Simulation summary

Crystal & Symmetry & Case & Theory & Remark & Result & measured \\
\hline
Ru$_{4}$GeSi$_{3}$ & R3, No. 146 & - & MACE-MPA-0 (machine-learned potential) & - & elastic stiffness constant C$_{44}$ 97.06 GPa & - \\
Cd$_{2}$ZnTe$_{3}$ & I$\bar{4}$m2, No. 119 & - & Stillinger-Weber (force field) & - & elastic stiffness constant C$_{44}$ 21.76 GPa; isotropic Poisson ratio (VRH) 0.311; longitudinal sound speed in the polycrystalline material 3.525 km s⁻¹; polycrystalline transverse sound velocity 1.845 km s⁻¹; Debye temperature (elastic) 193.5 K & - \\
YSc2As3 & P4/mmm & - & PET-MAD-S 1.6 (machine-learned potential) & - & elastic stiffness constant C$_{44}$ 51.72 GPa; isotropic Poisson ratio (VRH) 0.213; longitudinal sound speed in the polycrystalline material 5.703 km s⁻¹; polycrystalline transverse sound velocity 3.442 km s⁻¹; Debye temperature (elastic) 404.1 K & - \\
B$_{2}$NP & P3m1, No. 156 & - & PBEsol & - & elastic stiffness constant C$_{44}$ 167.3 GPa & - \\
CuAl$_{3}$ & Pm$\bar{3}$m, No. 221 & - & LDA & - & elastic stiffness constant C$_{44}$ 30.11 GPa; isotropic Poisson ratio (VRH) 0.331; longitudinal sound speed in the polycrystalline material 6.170 km s⁻¹; polycrystalline transverse sound velocity 3.099 km s⁻¹; Debye temperature (elastic) 425.2 K & - \\
TaNbC$_{2}$ & P$\bar{6}$m2, No. 187 & - & PET-MAD-S 1.6 (machine-learned potential) & - & elastic stiffness constant C$_{44}$ 28.87 GPa & - \\
columbium carbide (NbC) & P$\bar{6}$m2, No. 187 & - & MACE-MPA-0 (machine-learned potential) & - & elastic stiffness constant C$_{44}$ 48.59 GPa & - \\
GeSi$_{9}$ & I$\bar{4}$m2, No. 119 & - & MACE-MPA-0 (machine-learned potential) & - & elastic stiffness constant C$_{44}$ 64.27 GPa & - \\
Li3In & Fm-3m & - & PBE+D3 & - & elastic stiffness constant C$_{44}$ 28.04 GPa; isotropic Poisson ratio (VRH) 0.250 & - \\
MnFe$_{2}$Ni$_{3}$ & P4/mmm, No. 123 & - & PET-OMat-S (machine-learned potential) & - & elastic stiffness constant C$_{44}$ 117.7 GPa & - \\
MoZr$_{2}$N$_{3}$ & P$\bar{3}$m1, No. 164 & - & PET-MAD-S 1.6 (machine-learned potential) & - & elastic stiffness constant C$_{44}$ 164.0 GPa; isotropic Poisson ratio (VRH) 0.336; longitudinal sound speed in the polycrystalline material 6.754 km s⁻¹; polycrystalline transverse sound velocity 3.357 km s⁻¹; Debye temperature (elastic) 497.5 K & - \\
anti-K2NiF4-type Ca$_{4}$P$_{2}$O & - & at the lattice parameters of Ca$_{4}$As$_{2}$O & PET-OMat-S (machine-learned potential) & - & elastic stiffness constant C$_{44}$ 38.56 GPa; isotropic Poisson ratio (VRH) 0.190; longitudinal sound speed in the polycrystalline material 6.493 km s⁻¹; polycrystalline transverse sound velocity 4.018 km s⁻¹; Debye temperature (elastic) 463.5 K & - \\
Ge$_{2}$SSe & P4/mmm, No. 123 & - & PET-OMAD-S (machine-learned potential) & - & elastic stiffness constant C$_{44}$ 18.66 GPa; isotropic Poisson ratio (VRH) 0.272; longitudinal sound speed in the polycrystalline material 4.613 km s⁻¹; polycrystalline transverse sound velocity 2.580 km s⁻¹; Debye temperature (elastic) 313.6 K & - \\
BaSrNb$_{2}$O$_{6}$ & P4/mmm, No. 123 & - & MACE-MPA-0 (machine-learned potential) & - & elastic stiffness constant C$_{44}$ 53.97 GPa; isotropic Poisson ratio (VRH) 0.307; longitudinal sound speed in the polycrystalline material 6.537 km s⁻¹; polycrystalline transverse sound velocity 3.446 km s⁻¹; Debye temperature (elastic) 476.8 K & - \\
WMnZnAl$_{9}$ & P$\bar{6}$m2, No. 187 & - & SevenNet-0 (machine-learned potential) & - & elastic stiffness constant C$_{44}$ 6.78 GPa & - \\
L10 NiZn & P4/mmm, No. 123 & - & PET-OMAD-S (machine-learned potential) & - & elastic stiffness constant C$_{44}$ 110.8 GPa; isotropic Poisson ratio (VRH) 0.299; longitudinal sound speed in the polycrystalline material 5.385 km s⁻¹; polycrystalline transverse sound velocity 2.883 km s⁻¹; Debye temperature (elastic) 424.9 K & - \\
molybdenum diboride (MoB$_{2}$) & P6$_{3}$/mmc, No. 194 & - & PET-OMat-S (machine-learned potential) & - & elastic stiffness constant C$_{44}$ 213.3 GPa & - \\
nickelous oxide (NiO) & R$\bar{3}$m, No. 166 & - & PBEsol & - & elastic stiffness constant C$_{44}$ 102.0 GPa; largest local magnetic moment (spin contribution) 1.289 μB; isotropic Poisson ratio (VRH) 0.347; longitudinal sound speed in the polycrystalline material 6.765 km s⁻¹; polycrystalline transverse sound velocity 3.277 km s⁻¹; Debye temperature (elastic) 532.2 K & ordered moment = 1.8 μB (NaCl type, rhombohedrally distorted, for Ni), Poisson's ratio = 0.278 (trigonal, single crystal, 296 K, Hill average from single-crystal constants, ultrasonic pulse), longitudinal speed of sound = 6.58 km/s (trigonal, single crystal, 296 K, Hill average from single-crystal constants, ultrasonic pulse), transverse speed of sound = 3.651 km/s (trigonal, single crystal, 296 K, Hill average from single-crystal constants, ultrasonic pulse), Debye temperature = 571.8 K (trigonal, single crystal, 300 K, from elastic constants, ultrasonic pulse) \\
delafossite AgTaN$_{2}$ & R$\bar{3}$m, No. 166 & - & MACE-MPA-0+D3(BJ) (machine-learned potential) & - & elastic stiffness constant C$_{44}$ 34.16 GPa; isotropic Poisson ratio (VRH) 0.330; longitudinal sound speed in the polycrystalline material 5.208 km s⁻¹; polycrystalline transverse sound velocity 2.622 km s⁻¹; Debye temperature (elastic) 367.8 K & - \\
Hg$_{3}$Se$_{2}$Te & P3m1, No. 156 & - & PET-OMat-S (machine-learned potential) & - & elastic stiffness constant C$_{44}$ 11.52 GPa; isotropic Poisson ratio (VRH) 0.338; longitudinal sound speed in the polycrystalline material 2.724 km s⁻¹; polycrystalline transverse sound velocity 1.347 km s⁻¹; Debye temperature (elastic) 140.6 K & - \\
FeInGaO$_{4}$ & R3m, No. 160 & - & SevenNet-l3i5 (machine-learned potential) & not the ground state & elastic stiffness constant C$_{44}$ 35.56 GPa; isotropic Poisson ratio (VRH) 0.368; longitudinal sound speed in the polycrystalline material 5.608 km s⁻¹; polycrystalline transverse sound velocity 2.560 km s⁻¹; Debye temperature (elastic) 371.5 K & - \\
Ba3ZrTi2O9 & P-3m1 & - & rigid-ion Morse (force field) & - & elastic stiffness constant C$_{44}$ 80.63 GPa & - \\
CaF2-type nickel disilicide & - & - & revPBE & - & elastic stiffness constant C$_{44}$ 67.96 GPa & - \\
Na2Ag2SeTe & P4mm & - & PET-OMat-S (machine-learned potential) & - & elastic stiffness constant C$_{44}$ 13.71 GPa; isotropic Poisson ratio (VRH) 0.312; longitudinal sound speed in the polycrystalline material 3.087 km s⁻¹; polycrystalline transverse sound velocity 1.615 km s⁻¹; Debye temperature (elastic) 185.6 K & - \\